DFT results

Task: estimate the r²SCAN+SOC result for electrons in tetragonal Ba2Sr2Bi2S (space group I4/mmm, no. 139) (remark: The undoped crystal's own electrons and holes change the coefficient by 10 μV/K or more up to 10¹⁸ per cm³ at 600 K and up to 10¹⁹ at 900 K, and the second set's often at heavier doping and lower temperature too. Those values hang on the gap, and on giving electrons and holes the same relaxation time. r2SCAN usually makes a gap too narrow. HSE06 gives these bands a gap of 0.60 eV).
Answer: thermopower at 300 K for a doping level of 1e+18 cm⁻³ -341 uV/K, thermopower at 300 K for a doping level of 1e+19 cm⁻³ -160 uV/K and thermopower at 300 K for a doping level of 1e+20 cm⁻³ -51 uV/K

Task: estimate the r²SCAN+U result for monoclinic Ba3CoMn2O9 (space group C2/m, no. 12) (remark: without LO-TO splitting).
Answer: highest phonon wavenumber at q = 0 (without LO–TO splitting) 705 1/cm

Q: What does r²SCAN+U give for triclinic MgV2O2F6 (space group P1, no. 1)?
A: The max. phonon frequency is 963 1/cm, the highest LO phonon frequency at Γ is 963 1/cm, the DOS-weighted average phonon frequency ω_av is 344 1/cm, the Debye temperature Θ_D based on the mean phonon frequency ⟨ω⟩ is 660 K, the largest phonon band gap is 172 1/cm and the zero-point vibrational energy is 64.0 meV atom⁻¹.

Q: What does r²SCAN+rVV10 and HSE06 give for PaCl4 (space group I41/amd)?
A: The ε_∞ is 3.75, the lattice contribution to the static dielectric constant is 7.69, the real part of the refractive index is 1.94, the birefringence is 0.135, the sub-bandgap reflectance is 0.102 and the electronic polarisability is 15.0 Å³ per formula unit.

Task: estimate the r²SCAN+SOC result for electrons in orthorhombic CaLu2O4 (space group Cmcm, no. 63).
Answer: thermopower at 600 K for a doping level of 1e+18 cm⁻³ -555 uV/K, thermopower at 600 K for a doping level of 1e+19 cm⁻³ -358 uV/K, thermopower at 600 K for a doping level of 1e+20 cm⁻³ -172 uV/K and thermopower at 600 K for a doping level of 1e+21 cm⁻³ -48 uV/K

Task: estimate the r²SCAN result for monoclinic WO2(SeO3) (space group Cc, no. 9).
Answer: elastic constant C11 66.3 GPa, elastic constant C12 19.3 GPa, elastic constant C13 49.7 GPa, elastic constant C22 67.7 GPa, elastic constant C23 13.7 GPa and elastic constant C33 210 GPa

Q: What does HSE06+SOC give for tetragonal Pd5ZnSe (space group P4/mmm, no. 123)?
A: The Seebeck coefficient S of the undoped material at 300 K is 12 uV/K, the Seebeck coefficient S of the undoped material at 600 K is 24 uV/K and the Seebeck coefficient S of the undoped material at 900 K is 34 uV/K.

Task: estimate the PBEsol+SOC result for orthorhombic CaSn (space group Cmcm, no. 63).
Answer: Fermi-surface rms of the electron group velocity 0.43 ×10⁶ m/s, ω_log 11 meV, root-mean-square phonon energy ħω_2 weighted by electron–phonon coupling 14 meV, λ⟨ω²⟩ 79 meV², phonon energy ħω where cumulative λ(ω) reaches λ/2 9.9 meV and ħω_max 23 meV

As measured, Al2(PO4)(OH)3 (C2/m) has a refractive index of 1.576 (augelite, at 589 nm, single listed value) and a size of the birefringence of 0.017 (augelite).
Task: estimate the r²SCAN result for Al2(PO4)(OH)3 (space group C2/m).
Answer: ε_∞ 2.47, lattice contribution to the static dielectric constant 3.11, real part of the refractive index 1.57, birefringence 0.023, sub-bandgap reflectance 0.049 and electronic polarisability 9.72 Å³ per formula unit

Q: What does r²SCAN give for orthorhombic SrScO(BO3) (space group Pnma, no. 62)?
A: The closest B–O contact distance is 1.36 Å, the closest Sc–O contact distance is 2.08 Å and the closest Sr–O contact distance is 2.46 Å.

Task: estimate the r²SCAN+rVV10 result for monoclinic RbK3Au2As2 (space group Pm, no. 6).
Answer: max. phonon frequency 228 1/cm, highest LO phonon frequency at Γ 228 1/cm, DOS-weighted average phonon frequency ω_av 101 1/cm, Debye temperature Θ_D based on the mean phonon frequency ⟨ω⟩ 194 K, largest phonon band gap 8 1/cm and zero-point vibrational energy 18.8 meV atom⁻¹

Task: estimate the r²SCAN result for orthorhombic CuAlTeSe (space group I212121, no. 24) (remark: signs depend on the cell's orientation).
Answer: piezo constant e14 -0.01 C m⁻², piezo constant e25 0.00 C m⁻² and piezo constant e36 -0.02 C m⁻²